DFT results

InSiTe$_3$ [No. 162] was studied in HSE03, where its theoretical bandgap energy equals 0.89 eV.
potassium nitrite [No. 38] was studied in HSEsol, where its theoretical bandgap energy equals 4.04 eV.